According to r2SCAN+rVV10, AuRhCl4 (C2/c) has a theoretical E_g^dir of 2.05 eV and a theoretical band gap including spin-orbit coupling of 1.93 eV.